reaction of SiH<sub>2</sub>I<sub>2</sub> with Si<sub>2</sub>H<sub>6</sub> to form SiH<sub>3</sub>SiH<sub>2</sub>I and SiH<sub>3</sub>I in the gas phase
functional: transition-state theory with Eckart tunneling on PBE0-D3(BJ)//ωB97X-D3(BJ)
remark: not checked against measurements
base-10 logarithm of the limiting high-pressure rate constant k<sub>∞</sub> in cm³ molecule⁻¹ s⁻¹ at 100 °C: -41.7
base-10 logarithm of the limiting high-pressure rate constant k<sub>∞</sub> in cm³ molecule⁻¹ s⁻¹ at 200 °C: -35.9
base-10 logarithm of the limiting high-pressure rate constant k<sub>∞</sub> in cm³ molecule⁻¹ s⁻¹ at 300 °C: -32.1
base-10 logarithm of the limiting high-pressure rate constant k<sub>∞</sub> in cm³ molecule⁻¹ s⁻¹ at 400 °C: -29.4

reaction Ti(CH3CH(CH2)CH3)F3* → Ti(CH3C(CH2)CH3)F3* + H* on Al-terminated γ-TiAl(110)
functional: rev-vdW-DF2
remark: the barrier may be too low, as DFT didn't follow the whole path
d<sub>TS</sub>(C-H), breaking bond: 1.47 Å
transition-state imaginary-mode wavenumber with immobile slab atoms, sign dropped: 469 cm^-1
change in forward activation energy on including zero-point energy: -0.13 eV

cubic Al [Fm-3m, No. 225], Ti_Al + O_i defect complex, 108-site supercell, pair separation 3.48 Å, 2 common host neighbors, O coordinated by 4 Al
functional: DFT (r2SCAN)
excess relaxation volume of the pair over the two separated defects combined: 0.8 Å3
greatest distance moved by a host atom: 0.20 Å
Bader charge on Ti: 0.90 e
minimum Ti-Al distance: 2.76 Å
displacement of Ti from the ideal lattice site: 0.08 Å
Bader charge on O: -1.86 e

wurtzite Al<sub>0.75</sub>Sc<sub>0.25</sub>N alloyed with B at 2.08% of the cation sites, zero stress, one Al<sub>35</sub>Sc<sub>12</sub>BN<sub>48</sub> SQS supercell, coherent switching path through the planar layered-hexagonal structure
functional: r2SCAN+rVV10
remark: this method missed its lab check; real films switch at far lower fields
intrinsic coercive field for forward switching, from the steepest slope of the energy path: 17.5 MV/cm
ideal coercive field from the steepest point of the switching energy profile, backward: 17.2 MV/cm

cubic CoSi<sub>2</sub> [Fm-3m, No. 225], off-center W on the Co site
functional: LAK + defect scattering theory
remark: not checked against measurements
dilute-limit defect resistivity per at.%: 21.2 μΩ cm per at.%

polar orthorhombic (Pca21) Hf0.5Zr0.5O2 with Y on 6.25% of the cation sites and compensating vacancies on 1.56% of the O sites, clamped to the polar phase's (001) plane at -1% biaxial strain, in its own lowest orientation, one quasi-random Hf15Zr15Y2O63 cell
functional: HSE06 on r2SCAN+rVV10 geometries
remark: not checked against measurements
highest occupied level relative to that of the polar Pca2_1 film, aligned at the anions: 0.00 eV
CBM position referenced to the CBM of the polar Pca21 film, using anion alignment: 0.00 eV

wurtzite GaN [P6<sub>3</sub>mc, No. 186], Ga-on-N antisite defect (Ga<sub>N</sub>), total spin moment of 0 μB in the +4 charge state and 1 μB in the +3 charge state
functional: HISS
remark: one charge is never the lowest (negative U); an unsure charge correction; such values missed their lab check
emission linewidth at 0 K for electron capture by the +4 charge state: 0.41 eV
free-to-bound emission linewidth at 0 K (hole capture in charge state +3): 0.40 eV

CH<sub>3</sub>* on Al/Sc-terminated Al<sub>3</sub>Sc(111) precovered with 16.4 Al*/nm², 1.16 nm² surface supercell
functional: optB88-vdW//rev-vdW-DF2
remark: the same calculation in rev-vdW-DF2 missed its lab check on clean surfaces; the surface itself rearranges
adsorption energy E<sub>ads</sub> (negative = bound): -2.73 eV
shift in adsorption energy vs. the clean surface (positive if weaker): -0.59 eV

gaseous Zn(OH)2, name: dihydroxozinc
functional: ωB97M-V//ωB97X-D3(BJ)
weight of O-centered 2p orbitals in the vertical-ionization hole orbital: 94 %
root-mean-square radius of the orbital emptied on vertical ionisation: 1.2 Å

the gas-phase ion-pair formation e⁻ + FeI2(CO) → FeI(CO)⁺ + I⁻ + e⁻
functional: r2SCAN-D4//ωB97X-D3(BJ)
remark: not checked against measurements
thermodynamic threshold energy at 0 K: 7.53 eV

Zr-alloyed BaTiO<sub>3</sub> perovskite with 6 Zr on the Ti sublattice per 8 formula units, single SQS cell, stress σ = 0, SG P4mm, pseudocubic setting with a ≤ b ≤ c
functional: r2SCAN+rVV10
remark: this method missed its lab check; the cell is polar, so this may be a frozen ferroelectric's response; its symmetry isn't settled
soft-mode frequency (E ∥ a): 86 cm^-1
frequency of the b-polarised soft phonon: 86 cm^-1
soft phonon frequency for polarization along c: 118 cm^-1
soft-mode fraction of the ionic dielectric constant along a: 0.29
soft-mode fraction of the ionic dielectric constant along b: 0.29
proportion of the ionic dielectric response along c arising from the soft phonon: 0.36

orthorhombic Cd<sub>2</sub>Ba [Imma, No. 74], relaxed using the r2SCAN functional, a the shortest axis and c the longest
functional: LAK + Boltzmann transport with a constant mean free path
remark: the same calculation in r2SCAN missed its lab check; the mean Hall coefficient's sign depends on the scattering that is assumed
ordinary low-field Hall coefficient R<sub>H</sub> for B ∥ a at 295 K (negative for electrons): -6.74 ×10⁻¹⁰ m³/C
low-field ordinary Hall constant at 295 K for a field applied along the b direction (positive if hole-like): 4.46 ×10⁻¹⁰ m³/C
initial slope dρ_H/dB of the ordinary Hall resistivity at 295 K for B ∥ c (negative if electron-like): -12.0 ×10⁻¹⁰ m³/C
ordinary R<sub>H</sub> at 295 K (low-field limit, directional average, negative if electron-like): -4.76 ×10⁻¹⁰ m³/C

amorphous HfO2 with 6.7 OH per nm², tetrakis(dimethylamido)hafnium adsorbed on a full inhibitor layer of 2,2,6,6-tetramethyl-3,5-heptanedione (enol) (bound by Hthd + OH* → C11H19O2* + H2O; 1.7 per nm²), 1.19 nm² cell
functional: ωB97M-V//r2SCAN+rVV10
remark: not checked against measurements; one patch of a glass that a learned potential made
molecular adsorption energy (negative if bound): -0.76 eV

amorphous SiO<sub>2</sub> with 4.1 OH/nm², band of the Si-O stretch of OH bonded to Si (mixed with the motion of the slab's own bonds; one mode per cell) at the reacting site before the step O-H* + SiMe3(OEt) → O-SiMe3* + EtOH, 1.5 nm² supercell
functional: rev-vdW-DF2
remark: such values missed their lab check in r2SCAN+rVV10; one small patch, and a learned potential made the glass; less sure, as it couples to atoms that were held
harmonic frequency ω: 897 cm^-1

gas-phase reaction GaH2(iBu) → GaH + isobutane
functional: transition-state theory on r2SCAN-D4//PBE0-D3(BJ)
remark: not checked against measurements
log10 of the HPL rate constant k∞ in s⁻¹ at 200 °C: -13.2
log10 of the HPL rate constant k∞ in s⁻¹ at 300 °C: -8.5
log10 of the HPL rate constant k∞ in s⁻¹ at 400 °C: -5.2

single O<sub>2</sub> molecule in an interstitial position in amorphous InGaZnO<sub>4</sub>, void-adjacent site whose q = 0 configuration is triplet O<sub>2</sub> bound end-on to Zn, O–Zn = 2.25 Å, distal O not metal-bound
functional: DD-PBE0
remark: a learned potential made the glass; not checked against measurements, and a related check on crystals missed; one site in one model
effective correlation energy U_eff: 0.40 eV

a 3-layer stack of MoSe2 in AbA BcB AbA stacking, sites lettered from the bottom, anions in capitals, in an applied vertical field D/ε0, positive upward, atoms held fixed
functional: rev-vdW-DF2
remark: not checked against measurements
out-of-plane electronic polarizability per unit area divided by ε_0 (slope of potential step vs. field): 17.06 Å

rock-salt TiC [Fm-3m]
functional: TASK
remark: not checked against measurements
S<sub>F</sub>, summed over both spins: 13.1 Å⁻²
Fermi velocity averaged over the Fermi surface: 7.58 ×10⁵ m/s
g(E<sub>F</sub>), electronic density of states per atom at the Fermi level: 0.113 states/(eV atom)

hexagonal Co [P6<sub>3</sub>/mmc, No. 194], cleavage along a (0001) plane doped with Mo at Co sites, 4.78 Mo atoms/nm² (1 per 4 primitive surface cells), charge-neutral supercell, cleaved between atomic layers 1.98 Å apart
functional: DFT (PBEsol)
tensile stress across the cleavage plane when rigidly opened by 0.25 Å: 28.6 GPa
tensile stress across the cleavage plane when rigidly opened by 0.45 Å: 35.9 GPa
tensile stress across the cleavage plane when rigidly opened by 0.55 Å: 36.7 GPa
tensile stress across the cleavage plane when rigidly opened by 0.65 Å: 36.1 GPa
tensile stress across the cleavage plane when rigidly opened by 0.9 Å: 31.5 GPa
tensile stress across the cleavage plane when rigidly opened by 1.4 Å: 19.2 GPa

[CeCl2(H2O)7]⁺ cation in water, capped square antiprismatic, doublet
functional: ωB97M-V/SMD//B3LYP-D4 with no outer waters
IAO charge on Ce: 1.32 e
mean q<sub>IAO</sub> per Cl ligand: -0.67 e
average intrinsic atomic orbital (IAO) charge per coordinated water molecule: 0.15 e
intrinsic atomic orbital (IAO) charge of the most positive hydrogen: 0.428 e
atomic spin population of cerium: 1.01

4H-SiC [P6<sub>3</sub>mc, No. 186], O substituting for C (O<sub>C</sub>), most stable configuration of each charge state
functional: DFT (r2SCAN)
remark: not checked against measurements
charge-state transition level (+/2+) referenced to the VBM: 1.62 eV
pressure coefficient of the energy separation from the VBM up to the (+2/+1) level: 16 meV/GPa
d[E<sub>C</sub> − ε(+2/+1)]/dP: -14 meV/GPa

gas-phase ligand exchange Mo(N(CH3)2)4 + SiH2Cl2 → Mo(N(CH3)2)3Cl + SiH2ClN(CH3)2
functional: ωB97M-V//ωB97X-D3(BJ)
Eckart transmission coefficient for the highest-energy transition state at 100 °C: 1
Eckart transmission coefficient for the highest-energy transition state at 200 °C: 1
Eckart transmission coefficient for the highest-energy transition state at 300 °C: 1
Eckart transmission coefficient for the highest-energy transition state at 400 °C: 1

SiO<sub>2</sub> film on a relaxed Si<sub>0.5</sub>Ge<sub>0.5</sub>(001) substrate, mean line of the regular Si atoms inside the Si0.5Ge0.5 in a stack
functional: PBEsol on HSE06 geometries
remark: one small model of the interface; the alloy is an ordered stand-in; the frozen core made Si's shifts 12% too large in test molecules
standard deviation of per-atom Si 2p shifts in the initial-state approximation: 0.09 eV

clean silicon (001) surface with a 2×1 reconstruction, reaction B2H6(g) → BH3* + BH3* (dissociative adsorption; the two halves go to opposite ends of two neighbouring dimers) at whichever two nearby dimer atoms give the lowest path (bare Si and bare Si), surface cell area 2.36 nm²
functional: transition-state theory on HSE06-D3(BJ)//r2SCAN+rVV10
remark: r2SCAN+rVV10 missed its lab check on barriers
log10 of the gas-surface reaction rate in s⁻¹ per free site at a reactant gas pressure of 1 Torr and 400 °C: 3.0
log10 of the gas-surface reaction rate in s⁻¹ per free site at a reactant gas pressure of 1 Torr and 600 °C: 2.8
log10 of the gas-surface reaction rate in s⁻¹ per free site at a reactant gas pressure of 1 Torr and 800 °C: 2.8
log10 of the gas-surface reaction rate in s⁻¹ per free site at a reactant gas pressure of 1 Torr and 1000 °C: 2.8
log10[k(400 °C)/s⁻¹], starting from an intermediate: 7.6
log10[k(600 °C)/s⁻¹], starting from an intermediate: 8.9

reaction Ta(N(CH3)2)2N* + H* → Ta(N(CH3)2)N* + HN(CH3)2* on N-terminated ε-TaN(10-11)
functional: optB88-vdW//rev-vdW-DF2
remark: this method puts whole depositions too far uphill
Δ<sub>r</sub>E for separately adsorbed species: 1.33 eV

orthorhombic PtSi [Pnma, No. 62], suspended (100)-oriented film, 0.84 nm in thickness,, [001] transport at 300 K, 12 atomic layers, two Si-terminated surfaces with an as-cut outer Si–Pt interlayer distance of 0.96 Å
functional: PBEsol + non-self-consistent spin-orbit coupling on rescaled r2SCAN geometries
remark: not checked against measurements
conductance per unit width in the ballistic limit (Fermi energy shifted by -0.2 eV): 3.41 G₀/nm
conductance per unit width in the ballistic limit (Fermi energy shifted by -0.1 eV): 3.69 G₀/nm
conductance per unit width in the ballistic limit (Fermi energy shifted by +0.1 eV): 3.77 G₀/nm
conductance per unit width in the ballistic limit (Fermi energy shifted by +0.2 eV): 4.14 G₀/nm

Cl-covered Ru(0001) (1.0 Cl atoms per nm² on the terrace), etch step *RuO + *Cl → RuOCl(g) (the Ru is an adatom, and takes Cl from the terrace), surface unit cell of 1.01 nm²
functional: r2SCAN+rVV10
remark: not checked against measurements
ΔE to the adsorbed final state, prior to desorption: 0.01 eV

initially bare TiN(100), after adsorbing 16.8 H per nm², 0.71 nm² cell
functional: r2SCAN+rVV10
remark: a rebuilt layer, which a real surface needn't reach
broken back-bond count per simulation cell: 8

AlN(10-10) fully covered with Al–NH<sub>2</sub> and N–H groups (one adsorbate per top-layer Al or N), band of the wag of CH2 bonded to C and N (2 modes per cell) at the reacting site after the step N-H* + Hf(NEtMe)4 → N-Hf(NEtMe)3* + HNEtMe, 0.9 nm² supercell
functional: DFT (PBEsol)
remark: not checked against measurements; the product may have lower forms; rough, from few k-points
infrared band strength per cell, summed over the two in-plane axes: 32 km/mol

orthorhombic PtCaGe<sub>2</sub> [Immm, No. 71], relaxed using the r2SCAN functional, a the shortest axis and c the longest
functional: hybrid DFT (HSE06)
Fermi velocity averaged over the Fermi surface: 7.62 ×10⁵ m/s

clean Cu(111) surface after uptake of 13.7 O atoms/nm², removal of one surface atom as Cu(g), surface unit cell of 0.66 nm²
functional: rev-vdW-DF2//r2SCAN+rVV10
remark: not checked against measurements; a rebuilt layer, which a real surface needn't reach; an upper bound
lowest removal energy found among the sites, with any ligands supplied by the surface: 3.85 eV

CuAu-ordered GaAlAs2 [P-4m2], Ir on Al's site, an ordered alloy
functional: DFT (r2SCAN)
r<sub>min</sub>(Ir–As), charge state q = +2: 2.38 Å
iridium displacement from the lattice site in the +2 charge state: 0.05 Å
r<sub>min</sub>(Ir–As), charge state q = +1: 2.39 Å
iridium displacement from the lattice site in the +1 charge state: 0.05 Å
r<sub>min</sub>(Ir–As), charge state q = -2: 2.40 Å
iridium displacement from the lattice site in the -2 charge state: 0.16 Å